Calculated properties

compound & symmetry & system & theory & remark & result \\
\hline
the gas-phase oxidative addition Ru(cod)(CO)2 + CH3CH2I → Ru(C2H5)(cod)I(CO)2 & - & cod: 1,5-cyclooctadiene & ωB97M-V//ωB97X-D3(BJ) & this method missed its lab check on transition metals' reaction enthalpies & enthalpy change from reactants to products at 298 K -153.1 kJ/mol; ΔG of reaction at 100 °C and 1 bar -79.3 kJ/mol; ΔG of reaction at 200 °C and 1 bar -59.3 kJ/mol; ΔG of reaction at 300 °C and 1 bar -39.5 kJ/mol; ΔG of reaction at 400 °C and 1 bar -19.8 kJ/mol \\
clean Si0.5Ge0.5(001)-2×1 & - & band of the antisymmetric C-H stretch of CH3 bonded to Si (2 modes per cell) at the reacting site after the step SiH3CH3(g) → SiH2CH3* + H* (at the two atoms of one dimer (bare Si and bare Si)), 2.5 nm² cell & PBEsol & the product may have lower forms & bond length averaged over the stretching bonds 1.103 Å \\
amorphous InGaZnO_x (In/Ga/Zn molar ratio 2/1/3) & - & Ga atom (bonded to 4 O; 3.21 Å from the defect) at an O vacancy holding one H (charge +1; as H on metal; the missing O was bonded to 3 In; nearest metals In at 2.1 Å, In at 2.2 Å, In at 2.6 Å, Ga at 2.7 Å and Ga at 3.2 Å) & r2SCAN & such values missed their lab check; a learned potential made the glass & quadrupole interaction constant C_Q of the ⁷¹Ga nucleus -22.2 MHz; EFG asymmetry parameter η 0.58 \\
clean (110) face of GaAs & - & reaction Ga(CH3)3(g) → Ga(CH3)2* + CH3* (dissociative adsorption; Ga(CH3)2 goes to the Sb atom and CH3 to the Ga atom) at two bonded surface atoms (bare Ga and bare Sb), 1.35 nm² cell & rev-vdW-DF2//r²SCAN+rVV10 & r2SCAN+rVV10 missed its lab check on barriers & energy barrier measured from the adsorbed state 0.25 eV; E_TS relative to separated reactants -0.40 eV; activation energy of the reverse reaction 0.55 eV; overall energy barrier (largest rise from any state to a later one) 0.25 eV \\
TiSi (titanium monosilicide) & #62 & diffusion of interstitial tungsten, axes b < c < a & RPBE on r²SCAN geometries & not checked against measurements; a lower path may be missing & E_m along [010] 1.22 eV; migration energy for three-dimensional diffusion 1.60 eV; solution energy at the highest saddle point, relative to bulk W 6.69 eV; E_m for the direct interstitial mechanism, solute never residing on a host site 0.51 eV \\
CH2CHCCH* on TiSi2(131) (C54 phase, Si/Ti termination, cell with a < b < c) & - & - & r²SCAN+rVV10//rev-vdW-DF2 & the same calculation in rev-vdW-DF2 missed its lab check & surface binding energy of the adsorbate, E_b (negative if bound) -3.74 eV; energy of formation from CH4(g) and H2(g) 3.89 eV \\
V2AlC & P63/mmc & Au on Al's site & optB86b-vdW on r²SCAN geometries & not checked against measurements & dissolution energy of Au with elemental bulk Au and Al as reference states 0.40 eV \\
a-In-Ga-O (cation ratio In:Ga = 2:1) & - & In atom (bonded to 6 O at 2.05 to 2.54 Å), defect-free, quenched sample 3 & HSE06 on r²SCAN geometries & such values missed their lab check, which had only other elements; a learned potential made the glass & C_Q (e²qQ/h) of ¹¹⁵In -248 MHz \\
oxygen vacancy near the Al2O3/Al0.25Ga0.75N(0001) interface & - & 0.8 Å into the amorphous Al2O3 from interface 1, the Ga face, (0001), of Al0.25Ga0.75N against Al2O3, at a site bonded to 2 Al + 1 Ga & HSE06 & one site in one model; this method missed its lab check & A_iso(69Ga) of the atom with the highest spin population, q = +1 1470.3 MHz \\
adlayer of dmap on Al-terminated Ni2Al3(10-11) & - & 1.93 nm² cell, dmap: 1-dimethylamino-2-propoxide & r²SCAN+rVV10//rev-vdW-DF2 & not checked against measurements & integral formation energy per adsorbate at 0.5 nm⁻² coverage, vs. CH4(g), H2O(g), NH3(g) and H2(g) 2.32 eV; integral formation energy per adsorbate at 1.0 nm⁻² coverage, vs. CH4(g), H2O(g), NH3(g) and H2(g) 2.39 eV; integral formation energy per adsorbate at 1.6 nm⁻² coverage, vs. CH4(g), H2O(g), NH3(g) and H2(g) 2.44 eV; integral formation energy per adsorbate at 2.1 nm⁻² coverage, vs. CH4(g), H2O(g), NH3(g) and H2(g) 2.46 eV; integral formation energy per adsorbate at 2.6 nm⁻² coverage, vs. CH4(g), H2O(g), NH3(g) and H2(g) 2.76 eV; integral formation energy per adsorbate at 4.1 nm⁻² coverage, vs. CH4(g), H2O(g), NH3(g) and H2(g) 3.30 eV \\
Y in place of Hf at the 180° domain wall on (010) in polar orthorhombic (Pca21) HfO2 & - & with the tetragonal pattern reversed and the polar layers in register, which is locally Pbca, at -2% biaxial strain across the polar axis, charge -1, defect at (0, 0, 0) of the non-polar parent's cell, one defect per 52 Å² of wall, wall moving with oxygen crossing the cation plane & HSE06 on r²SCAN+rVV10 geometries & not checked against measurements; uncorrected for its images' field, which can attract the wall & migration barrier for the domain-wall step through the defect, easier direction 0.945 eV; barrier to the wall stepping through the defect in the less favourable direction 0.997 eV; overall energy barrier for the domain wall to pass the defect, easier direction 0.960 eV; overall energy barrier for the domain wall to pass the defect, harder direction 0.997 eV \\
fluorinated monoclinic HfO2(-111), with 18.3 F per nm² & - & O atom (bonded to C) of intact adsorbed CoCp(CO)2, coverage 0.76 per nm² & r²SCAN+rVV10 & the surface is metastable, as it has a lower form; a bond of the surface opens & O-C bond distance 1.14 Å; z coordinate relative to the highest non-hydrogen atom of the slab without adsorbate 2.9 Å \\
SiH2Cl2 on Si-terminated NbSi2(10-12) with 3.9 preadsorbed N(CH3)2 per nm² & - & 1.53 nm² cell & optB88-vdW//rev-vdW-DF2 & the same calculation in rev-vdW-DF2 missed its lab check on clean surfaces; an adsorbed state may be short-lived; it may split as it lands & surface binding energy of the adsorbate, E_b (negative if bound) -0.48 eV \\
tin-doped cubic BN (space group F-43m), 6.25% B-site substitution, 5.3×10²¹ cm⁻³ & - & periodic array of neutral dopants, at the undoped r2SCAN lattice, no spin-orbit coupling & TASK on r²SCAN geometries & the same calculation in HSE06 missed its lab check & computed band gap change of the undoped host at the same electron concentration in a jellium background -0.117 eV; electron optical mass in the jellium-doped pure host at equal carrier density 0.450 m_0; Drude plasma frequency of the pristine host with the same electron concentration and a uniform compensating background 4.03 eV \\
a-In-Ga-O (cation ratio In:Ga = 1:2) & - & O atom (neighbours Ga at 1.83 Å (which has 4 O), In at 2.07 Å (4 O), In at 2.13 Å (6 O)), defect-free, quenched sample 1, 1 eV broadening, energy scale calibrated to ZnO's measured peak & LAK with a full core hole on r²SCAN geometries & not checked against measurements; a learned potential made the glass & σ_peak (O K-edge absorption, 1st of 2 peaks) 1.35 Mb; cross section at the 2nd of 2 maxima in the O K-edge NEXAFS 0.78 Mb \\
tetragonal rutile tin dioxide & - & complex formed by substitutional tantalum on the tin site and substitutional gallium on the tin site (Ta_Sn–Ga_Sn), charge +1, spin 1/2, about Cs symmetry & PBEsol on HSE06 geometries & - & total gallium spin population -0.01 electrons; total oxygen spin population 1.03 electrons; total tin spin population -0.03 electrons; total tantalum spin population 0.00 electrons \\
theta-alumina & - & substitutional hafnium on the aluminum site (Hf_Al), charge 0, spin 1/2, on the Al site with 6 O at a mean 1.93 Å, about Cs symmetry, nucleus: Al with 6 O at 1.84 to 2.00 Å, 4.39 Å from the atom with the most spin & r²SCAN on HSE06 geometries & - & net unpaired spin inside the atomic Voronoi polyhedron 0.008 electrons \\
a-Si4O5N2 & - & reaction Si-O + HBr → Si-Br + H-O of one molecule with one Si-O bond, at one 1.66 Å bond picked as typical, with the attacked Si bonded to 3 O and 1 N, and the leaving O to 2 Si at an angle of 93° to the bond & rev-vdW-DF2 on r²SCAN+rVV10 geometries & not checked against measurements; a learned potential made the glass & E(pre-reaction complex) − E(empty glass) − E(free molecule) 1.39 eV \\
nonpolar layered hexagonal Al0.75Sc0.25N with its layers held flat and silicon substituting for 8.33% of the cations and carbon for 8.33% of the anions & - & stress-free, one quasi-random Al32Sc12Si4C4N44 cell & r2SCAN & not checked against measurements & relative energy with respect to the wurtzite phase 177.8 meV per formula unit \\
amorphous InGaZnO_x (In/Ga/Zn molar ratio 5/1/6) & - & H atom (neighbours Zn at 1.67 Å (which has 3 O), In at 1.84 Å (5 O); nearest O at 2.46 and 2.65 Å) at an O vacancy with one H 2.7 Å away (charge -1; as H on metal; the missing O was bonded to 1 In and 3 Zn; the metals nearest to the vacant site are Zn at 1.6 Å, Zn at 1.8 Å, In at 2.0 Å, Zn at 2.2 Å and Zn at 3.1 Å) & LAK on r²SCAN geometries & such values missed their lab check, which had only other elements; a learned potential made the glass; it may ionize in a larger cell; metals trap two of the electrons, and in HSE06 such forms are almost never as stable as charge +1 & C_Q (e²qQ/h) of ²H 0.078 MHz; EFG asymmetry parameter η 0.22 \\
metal-ferroelectric-metal stack of (001)-oriented Pca2_1 Hf0.5Zr0.5O2 and Si-terminated CoSi2(001) at zero bias & - & 8 cation planes thick, ordered alloy, fluorite-type CoSi2 strained to fit the film, abrupt single-domain model, polarization counted from cubic fluorite, with 1/2 O removed for each outermost cation at its top interface, polarized toward the top interface & r²SCAN+rVV10 & not checked against measurements; the electrode is strained by up to 5.1% & zero-field OOP polarization of the mid-film geometry (ref. cubic fluorite) 53.3 μC/cm2; electric flux density D at mid-thickness of the film 52.8 μC/cm2; out-of-plane strain at the film center relative to bulk with the same in-plane lattice parameters 0.0 % \\
Co(CH2CHCH2)(CO)3* → Co(CH2CHCH)(CO)3* + H* on the Si-terminated CoSi2(111) surface with 2.7 N(CH3)2/nm² preadsorbed & - & 1.49 nm² cell & rev-vdW-DF2 & this method missed its lab check on clean surfaces' barriers & activation energy (E_a) relative to the adsorbed reactant state 0.31 eV \\
hydroxylated α-cristobalite SiO2(101) (single silanols, 4.9 OH/nm²) & - & reaction O-GaMe2* + AcOH → O-GaMe(OAc)* + CH4 (co-reactant's ligand exchange; following O-H* + GaMe3 → O-GaMe2* + CH4; the grafted Ga is bonded to one O and one OH of the surface), 1.63 nm² cell & transition-state theory on HSE06-D3(BJ)//r²SCAN+rVV10 with a ωB97M-V cluster correction & r2SCAN+rVV10 missed its lab check on barriers & log_10 r for barrier crossing from the gas phase (r in s⁻¹ per unoccupied site, p = 1 Torr, T = 200 °C) 1.5; log_10 r for barrier crossing from the gas phase (r in s⁻¹ per unoccupied site, p = 1 Torr, T = 300 °C) 1.3; log_10 r for barrier crossing from the gas phase (r in s⁻¹ per unoccupied site, p = 1 Torr, T = 400 °C) 1.2; log10(k_f/s⁻¹) at 100 °C starting from the adsorbed pre-reaction complex 1.8; log10(k_f/s⁻¹) at 200 °C starting from the adsorbed pre-reaction complex 4.1; log10(k_f/s⁻¹) at 300 °C starting from the adsorbed pre-reaction complex 5.6 \\
initially unpassivated palladium (100) surface with chlorine adsorbed to an areal density of 6.6 atoms/nm² & - & 1.21 nm² cell & r²SCAN+rVV10 & its electronic state is in doubt; r2SCAN+rVV10's magnetism here may be an artefact & average Bader charge, before surface modification, on surface Pd atoms that receive 2 added Cl -0.03 e; mean net atomic charge (Bader) after modification, surface Pd with 2 added Cl neighbors 0.20 e; pre-modification average Pd–Pd back-bond distance (bonds that remain unbroken) at surface Pd sites that bind 2 added Cl 2.745 Å; final mean length of surviving Pd–Pd back bonds at surface Pd coordinated by 2 added Cl 2.755 Å \\
V & Im-3m & F trapped at a vacancy, F next to 5 V & r²SCAN+rVV10 on rescaled r²SCAN geometries & not checked against measurements; run without spin, though r2SCAN would give the crystal moments & binding energy of interstitial fluorine to the vacancy excluding ZPE (positive for attraction) 1.31 eV; vacancy trap binding energy for the fluorine interstitial (attraction positive, r2SCAN ZPVE included) 1.32 eV \\
W & Im-3m & randomly placed F atoms on W sites, 3.0 per 100 lattice sites, atoms at rest, averaged over directions & LDA + Kubo-Greenwood on PBEsol geometries & spin-orbit coupling, which is left out, would probably raise it; many defects may have changed form on relaxing & residual resistivity ρ_0 38.3 uOhm cm; specific residual resistivity of the defects ρ_0/c 13 μΩ cm per % of sites \\
SiC (silicon carbide) & #216 & Si-site B impurity at the Lomer edge dislocation with C core, Burgers vector 1/2⟨110⟩, line along ⟨110⟩, glide plane (001), core structure: 5/7 ring, one defect per 12.3 Å of line & dielectric-dependent r²SCAN hybrid on r²SCAN geometries & the same calculation in r2SCAN missed its lab check in Si; the crystal between the cell's cores is strongly sheared & binding energy to the dislocation (positive = attractive) for a mid-gap Fermi level, charge state 0 at the core and -1 in the bulk 1.17 eV \\
SnF4(001) & - & reaction Sn(NMe2)2* + F* + HNMe2(g) → Sn(NMe2)3* + HF(g) at a top Sn atom (originally bonded to 6 F), 1.65 nm² cell & RPBE//r²SCAN+rVV10 & not checked against measurements; a state may be metastable & reaction energy ΔE for taking up the ligand 0.46 eV \\
bare wurtzite ZnO(10-10) & - & N atom (in C2H6N; bonded to 2 C, and to 2 Zn of the surface) of the adsorbed product of the step SiH(NMe2)3 → SiH(NMe2)2* + NMe2*, coverage 0.75 per nm² & HSE06 ΔSCF on r²SCAN+rVV10 geometries & its lab check passed, but had no case like this; the product may have lower forms & N 1s core ionization energy (relative to the vacuum level of the surface with no adsorbate, calibrated using one experimental peak) 402.86 eV \\
cristobalite-like germanium diselenide & #122 & interstitial tungsten (W_i) & r²SCAN+rVV10 & - & Bader charge on W for defect charge state q = -3 1.13 e; Bader charge on W for defect charge state q = -4 1.06 e \\
Al(CH3CH(CH2)CH3)3 adsorbed on Al/Ni-terminated NiAl(110) precovered with 2.4 Me-amd per nm² & - & 1.64 nm² cell, Me-amd: N,N'-dimethylacetamidinate & optB88-vdW//rev-vdW-DF2 & the same calculation in rev-vdW-DF2 missed its lab check on clean surfaces; it may split as it lands & surface binding energy of the adsorbate, E_b (negative if bound) -1.12 eV \\
the aqueous equilibrium [Zr(H2PO4)(OH)(H2O)6]²⁺ ⇌ [Zr(HPO4)(OH)(H2O)4]⁺ + 2 H2O + H⁺ & - & ligand, in any protonation state: phosphate & PBE0-D3(BJ)/SMD//B3LYP-D4 with no outer waters and a literature proton hydration energy & the same calculation in ωB97M-V/SMD missed its lab check; the method's mean absolute error on like measurements is 4.1 log units & pKa (25 °C) -5.2 \\